Within LAK + Boltzmann transport with a constant mean free path, Ag2ScAl (Fm-3m) (r2SCAN structure) (remark: not checked against measurements) is found to have a transverse orbital magnetoresistance Δρ/ρ (averaged over three axes, with field times mean free path at 100 T nm) of 0.92 %, a transverse orbital magnetoresistance Δρ/ρ (averaged over three axes, with field times mean free path at 1000 T nm) of 46 %, a longitudinal orbital magnetoresistance Δρ/ρ (averaged over three axes, with field times mean free path at 100 T nm) of 0.40 % and a longitudinal orbital magnetoresistance Δρ/ρ (averaged over three axes, with field times mean free path at 1000 T nm) of 6.4 %. LaRhAs (lanthanum rhodium arsenide) (No. 109) (r2SCAN-optimized geometry) was studied in HSE06 + Boltzmann transport with a constant mean free path (remark: not checked against measurements), where its transverse orbital magnetoresistance Δρ/ρ (averaged over three axes, with field times mean free path at 100 T nm) equals 1.3 %, its transverse orbital magnetoresistance Δρ/ρ (averaged over three axes, with field times mean free path at 1000 T nm) equals 38 %, its longitudinal orbital magnetoresistance Δρ/ρ (averaged over three axes, with field times mean free path at 100 T nm) equals 0.36 % and its longitudinal orbital magnetoresistance Δρ/ρ (averaged over three axes, with field times mean free path at 1000 T nm) equals 9.3 %. Lu2Ir3Si5 (lutetium iridium silicide) (No. 72) (r²SCAN meta-GGA geometry, axes labelled b, a, c from longest to shortest) was studied in PBEsol + Boltzmann transport with a constant mean free path (remark: not checked against measurements), where its transverse orbital magnetoresistance Δρ/ρ (averaged over three axes, with field times mean free path at 100 T nm) equals 4.1 %, its transverse orbital magnetoresistance Δρ/ρ (averaged over three axes, with field times mean free path at 1000 T nm) equals 81 %, its longitudinal orbital magnetoresistance Δρ/ρ (averaged over three axes, with field times mean free path at 100 T nm) equals 2.1 % and its longitudinal orbital magnetoresistance Δρ/ρ (averaged over three axes, with field times mean free path at 1000 T nm) equals 28 %. Within PBEsol + Boltzmann transport with a constant mean free path, Ta3Ge (I-4) (r2SCAN structure) (remark: not checked against measurements) is found to have a transverse orbital magnetoresistance Δρ/ρ (averaged over three axes, with field times mean free path at 100 T nm) of 4.6 %, a transverse orbital magnetoresistance Δρ/ρ (averaged over three axes, with field times mean free path at 1000 T nm) of 130 %, a longitudinal orbital magnetoresistance Δρ/ρ (averaged over three axes, with field times mean free path at 100 T nm) of 1.4 % and a longitudinal orbital magnetoresistance Δρ/ρ (averaged over three axes, with field times mean free path at 1000 T nm) of 23 %. Within HSE06 + Boltzmann transport with a constant mean free path, delta-Ga (r2SCAN-optimized geometry) (remark: not checked against measurements) is found to have a transverse orbital magnetoresistance Δρ/ρ (averaged over three axes, with field times mean free path at 100 T nm) of 11 %, a transverse orbital magnetoresistance Δρ/ρ (averaged over three axes, with field times mean free path at 1000 T nm) of 140 %, a longitudinal orbital magnetoresistance Δρ/ρ (averaged over three axes, with field times mean free path at 100 T nm) of 6.1 % and a longitudinal orbital magnetoresistance Δρ/ρ (averaged over three axes, with field times mean free path at 1000 T nm) of 58 %. Within PBEsol + Boltzmann transport with a constant mean free path, Sc4Ir7Si6 (scandium iridium silicide) (No. 229) (r2SCAN-optimized geometry) (remark: not checked against measurements) is found to have a transverse orbital magnetoresistance Δρ/ρ (averaged over three axes, with field times mean free path at 100 T nm) of 1.5 %, a transverse orbital magnetoresistance Δρ/ρ (averaged over three axes, with field times mean free path at 1000 T nm) of 30 %, a longitudinal orbital magnetoresistance Δρ/ρ (averaged over three axes, with field times mean free path at 100 T nm) of 0.83 % and a longitudinal orbital magnetoresistance Δρ/ρ (averaged over three axes, with field times mean free path at 1000 T nm) of 15 %. Within LAK + Boltzmann transport with a constant mean free path, Ba3Ir4Ge16 (barium iridium germanide) (No. 139) (r2SCAN-optimized geometry) (remark: not checked against measurements) is found to have a transverse orbital magnetoresistance Δρ/ρ (averaged over three axes, with field times mean free path at 100 T nm) of 7.7 %, a transverse orbital magnetoresistance Δρ/ρ (averaged over three axes, with field times mean free path at 1000 T nm) of 160 %, a longitudinal orbital magnetoresistance Δρ/ρ (averaged over three axes, with field times mean free path at 100 T nm) of 3.5 % and a longitudinal orbital magnetoresistance Δρ/ρ (averaged over three axes, with field times mean free path at 1000 T nm) of 34 %. ZrPtSi (Pnma) (r2SCAN structure, axes b < a < c) was studied in LAK + Boltzmann transport with a constant mean free path (remark: not checked against measurements), where its transverse orbital magnetoresistance Δρ/ρ (averaged over three axes, with field times mean free path at 100 T nm) equals 4.1 %, its transverse orbital magnetoresistance Δρ/ρ (averaged over three axes, with field times mean free path at 1000 T nm) equals 150 %, its longitudinal orbital magnetoresistance Δρ/ρ (averaged over three axes, with field times mean free path at 100 T nm) equals 1.0 % and its longitudinal orbital magnetoresistance Δρ/ρ (averaged over three axes, with field times mean free path at 1000 T nm) equals 17 %. Within r2SCAN+SOC + Boltzmann transport with a constant mean free path, Cu3Au-type SnPt3 (r2SCAN-optimized geometry) (remark: not checked against measurements; the lattice has imaginary phonons at 295 K in one or more functionals) is found to have a transverse orbital magnetoresistance Δρ/ρ (averaged over three axes, with field times mean free path at 100 T nm) of 1.5 %, a transverse orbital magnetoresistance Δρ/ρ (averaged over three axes, with field times mean free path at 1000 T nm) of 70 %, a longitudinal orbital magnetoresistance Δρ/ρ (averaged over three axes, with field times mean free path at 100 T nm) of 0.45 % and a longitudinal orbital magnetoresistance Δρ/ρ (averaged over three axes, with field times mean free path at 1000 T nm) of 9.0 %. Within LAK + Boltzmann transport with a constant mean free path, B2 CdY (r2SCAN-optimized geometry) (remark: not checked against measurements) is found to have a transverse orbital magnetoresistance Δρ/ρ (averaged over three axes, with field times mean free path at 100 T nm) of 1.3 %, a transverse orbital magnetoresistance Δρ/ρ (averaged over three axes, with field times mean free path at 1000 T nm) of 24 %, a longitudinal orbital magnetoresistance Δρ/ρ (averaged over three axes, with field times mean free path at 100 T nm) of 0.30 % and a longitudinal orbital magnetoresistance Δρ/ρ (averaged over three axes, with field times mean free path at 1000 T nm) of 5.9 %. Within r2SCAN + Boltzmann transport with a constant mean free path, CaRu2Ge2 (calcium ruthenium germanide) (No. 139) (r2SCAN-optimized geometry) (remark: not checked against measurements) is found to have a transverse orbital magnetoresistance Δρ/ρ (averaged over three axes, with field times mean free path at 100 T nm) of 1.4 %, a transverse orbital magnetoresistance Δρ/ρ (averaged over three axes, with field times mean free path at 1000 T nm) of 51 %, a longitudinal orbital magnetoresistance Δρ/ρ (averaged over three axes, with field times mean free path at 100 T nm) of 0.60 % and a longitudinal orbital magnetoresistance Δρ/ρ (averaged over three axes, with field times mean free path at 1000 T nm) of 9.4 %. the Lu-Pd-Ga compound Lu3Pd2Ga9 (No. 71) (relaxed using the r2SCAN functional, a the shortest axis and c the longest) was studied in PBEsol + Boltzmann transport with a constant mean free path (remark: not checked against measurements), where its transverse orbital magnetoresistance Δρ/ρ (averaged over three axes, with field times mean free path at 100 T nm) equals 3.7 %, its transverse orbital magnetoresistance Δρ/ρ (averaged over three axes, with field times mean free path at 1000 T nm) equals 80 %, its longitudinal orbital magnetoresistance Δρ/ρ (averaged over three axes, with field times mean free path at 100 T nm) equals 1.4 % and its longitudinal orbital magnetoresistance Δρ/ρ (averaged over three axes, with field times mean free path at 1000 T nm) equals 20 %. Within HSE06 + Boltzmann transport with a constant mean free path, D023 InPd3 (r2SCAN-optimized geometry) (remark: not checked against measurements) is found to have a transverse orbital magnetoresistance Δρ/ρ (averaged over three axes, with field times mean free path at 100 T nm) of 3.0 %, a transverse orbital magnetoresistance Δρ/ρ (averaged over three axes, with field times mean free path at 1000 T nm) of 71 %, a longitudinal orbital magnetoresistance Δρ/ρ (averaged over three axes, with field times mean free path at 100 T nm) of 1.8 % and a longitudinal orbital magnetoresistance Δρ/ρ (averaged over three axes, with field times mean free path at 1000 T nm) of 44 %. the Mg-Ga compound Mg2Ga (No. 190) (r2SCAN-optimized geometry) was studied in LAK + Boltzmann transport with a constant mean free path (remark: not checked against measurements), where its transverse orbital magnetoresistance Δρ/ρ (averaged over three axes, with field times mean free path at 100 T nm) equals 5.6 %, its transverse orbital magnetoresistance Δρ/ρ (averaged over three axes, with field times mean free path at 1000 T nm) equals 110 %, its longitudinal orbital magnetoresistance Δρ/ρ (averaged over three axes, with field times mean free path at 100 T nm) equals 2.2 % and its longitudinal orbital magnetoresistance Δρ/ρ (averaged over three axes, with field times mean free path at 1000 T nm) equals 28 %. Within PBEsol + Boltzmann transport with a constant mean free path, Cu2As (copper arsenide) (No. 129) (r2SCAN-optimized geometry) (remark: not checked against measurements) is found to have a transverse orbital magnetoresistance Δρ/ρ (averaged over three axes, with field times mean free path at 100 T nm) of 1.0 %, a transverse orbital magnetoresistance Δρ/ρ (averaged over three axes, with field times mean free path at 1000 T nm) of 31 %, a longitudinal orbital magnetoresistance Δρ/ρ (averaged over three axes, with field times mean free path at 100 T nm) of 0.52 % and a longitudinal orbital magnetoresistance Δρ/ρ (averaged over three axes, with field times mean free path at 1000 T nm) of 14 %. Within r2SCAN+SOC + Boltzmann transport with a constant mean free path, the Ca-Ir-Sn compound CaIrSn2 (No. 63) (structure optimized with r2SCAN, axes chosen so that b > c > a) (remark: not checked against measurements) is found to have a transverse orbital magnetoresistance Δρ/ρ (averaged over three axes, with field times mean free path at 100 T nm) of 1.7 %, a transverse orbital magnetoresistance Δρ/ρ (averaged over three axes, with field times mean free path at 1000 T nm) of 42 %, a longitudinal orbital magnetoresistance Δρ/ρ (averaged over three axes, with field times mean free path at 100 T nm) of 0.37 % and a longitudinal orbital magnetoresistance Δρ/ρ (averaged over three axes, with field times mean free path at 1000 T nm) of 8.1 %. δ′-NbN (P63/mmc) (r2SCAN structure) was studied in HSE06 + Boltzmann transport with a constant mean free path (remark: not checked against measurements), where its transverse orbital magnetoresistance Δρ/ρ (averaged over three axes, with field times mean free path at 100 T nm) equals 0.36 %, its transverse orbital magnetoresistance Δρ/ρ (averaged over three axes, with field times mean free path at 1000 T nm) equals 25 %, its longitudinal orbital magnetoresistance Δρ/ρ (averaged over three axes, with field times mean free path at 100 T nm) equals 0.015 % and its longitudinal orbital magnetoresistance Δρ/ρ (averaged over three axes, with field times mean free path at 1000 T nm) equals 0.69 %. Within PBEsol + Boltzmann transport with a constant mean free path, YRh2Ge2 (yttrium rhodium germanide) (No. 139) (r2SCAN-optimized geometry) (remark: not checked against measurements) is found to have a transverse orbital magnetoresistance Δρ/ρ (averaged over three axes, with field times mean free path at 100 T nm) of 0.85 %, a transverse orbital magnetoresistance Δρ/ρ (averaged over three axes, with field times mean free path at 1000 T nm) of 24 %, a longitudinal orbital magnetoresistance Δρ/ρ (averaged over three axes, with field times mean free path at 100 T nm) of 0.34 % and a longitudinal orbital magnetoresistance Δρ/ρ (averaged over three axes, with field times mean free path at 1000 T nm) of 12 %. Within r2SCAN + Boltzmann transport with a constant mean free path, MgAl2Si2 (P-3m1) (r2SCAN structure) (remark: not checked against measurements) is found to have a transverse orbital magnetoresistance Δρ/ρ (averaged over three axes, with field times mean free path at 100 T nm) of 3.0 %, a transverse orbital magnetoresistance Δρ/ρ (averaged over three axes, with field times mean free path at 1000 T nm) of 110 %, a longitudinal orbital magnetoresistance Δρ/ρ (averaged over three axes, with field times mean free path at 100 T nm) of 0.92 % and a longitudinal orbital magnetoresistance Δρ/ρ (averaged over three axes, with field times mean free path at 1000 T nm) of 12 %. fcc PdH (r2SCAN-optimized geometry) was studied in LAK + Boltzmann transport with a constant mean free path (remark: not checked against measurements; the lattice has imaginary phonons at 295 K in one or more functionals), where its transverse orbital magnetoresistance Δρ/ρ (averaged over three axes, with field times mean free path at 100 T nm) equals 0.033 %, its transverse orbital magnetoresistance Δρ/ρ (averaged over three axes, with field times mean free path at 1000 T nm) equals 2.7 %, its longitudinal orbital magnetoresistance Δρ/ρ (averaged over three axes, with field times mean free path at 100 T nm) equals 0.089 % and its longitudinal orbital magnetoresistance Δρ/ρ (averaged over three axes, with field times mean free path at 1000 T nm) equals 7.9 %. Chevrel phase Mo6CdSe8 (r2SCAN-optimized geometry) was studied in HSE06 + Boltzmann transport with a constant mean free path (remark: not checked against measurements), where its transverse orbital magnetoresistance Δρ/ρ (averaged over three axes, with field times mean free path at 100 T nm) equals 2.5 %, its transverse orbital magnetoresistance Δρ/ρ (averaged over three axes, with field times mean free path at 1000 T nm) equals 69 %, its longitudinal orbital magnetoresistance Δρ/ρ (averaged over three axes, with field times mean free path at 100 T nm) equals 1.3 % and its longitudinal orbital magnetoresistance Δρ/ρ (averaged over three axes, with field times mean free path at 1000 T nm) equals 22 %. Within HSE06 + Boltzmann transport with a constant mean free path, the Ta-Co compound Ta2Co (No. 140) (r2SCAN-optimized geometry) (remark: not checked against measurements) is found to have a transverse orbital magnetoresistance Δρ/ρ (averaged over three axes, with field times mean free path at 100 T nm) of 2.3 %, a transverse orbital magnetoresistance Δρ/ρ (averaged over three axes, with field times mean free path at 1000 T nm) of 55 %, a longitudinal orbital magnetoresistance Δρ/ρ (averaged over three axes, with field times mean free path at 100 T nm) of 1.2 % and a longitudinal orbital magnetoresistance Δρ/ρ (averaged over three axes, with field times mean free path at 1000 T nm) of 25 %. HfVP (Pnma) (r2SCAN structure, axes b < a < c) was studied in HSE06 + Boltzmann transport with a constant mean free path (remark: not checked against measurements), where its transverse orbital magnetoresistance Δρ/ρ (averaged over three axes, with field times mean free path at 100 T nm) equals 4.1 %, its transverse orbital magnetoresistance Δρ/ρ (averaged over three axes, with field times mean free path at 1000 T nm) equals 120 %, its longitudinal orbital magnetoresistance Δρ/ρ (averaged over three axes, with field times mean free path at 100 T nm) equals 1.6 % and its longitudinal orbital magnetoresistance Δρ/ρ (averaged over three axes, with field times mean free path at 1000 T nm) equals 31 %. Within HSE06 + Boltzmann transport with a constant mean free path, SrAu2Ge2 (strontium gold germanide) (No. 139) (r2SCAN-optimized geometry) (remark: not checked against measurements) is found to have a transverse orbital magnetoresistance Δρ/ρ (averaged over three axes, with field times mean free path at 100 T nm) of 0.95 %, a transverse orbital magnetoresistance Δρ/ρ (averaged over three axes, with field times mean free path at 1000 T nm) of 24 %, a longitudinal orbital magnetoresistance Δρ/ρ (averaged over three axes, with field times mean free path at 100 T nm) of 0.22 % and a longitudinal orbital magnetoresistance Δρ/ρ (averaged over three axes, with field times mean free path at 1000 T nm) of 7.5 %.